* Nb3HfGe4 (space group Pmmn): r²SCAN N(E) within ~0.4 eV of E_F 0.459 states/eV per atom
* AlTlSb2 (space group P-4m2), [100]–[001] shear strain: +4.5%: PBEsol (remark: without LO-TO splitting) highest optical phonon frequency at Γ 291 cm-1
* Ga2In4P3As3 (space group Cm), (001) plane strained biaxially by -0.5%: PBEsol (remark: doubtful: the gap is so narrow that the bands may be inverted) CBM effective mass 0.02 mₑ
* Ta3N5 (space group Imm2), +1.5% biaxial strain in the (001) plane: GLLB-SC calculated E_gap 2.72 eV
* ordered Ga0.5Al0.5Sb (space group P3m1): PBE+D3(BJ) wavenumber of the lowest-lying optical phonon at the Brillouin zone centre (negative if imaginary) 39.46 cm-1
* ordered Ta0.25Nb0.75O2 (space group P2/m): SevenNet-0 (machine-learned potential) B_0 198 GPa
* HgCd5Se5Te (space group P3m1): LAK calculated direct gap E_g,dir 0.314 eV
* tetragonal caesium lead triiodide: PBE+D3(BJ) calculated direct gap E_g,dir 1.402 eV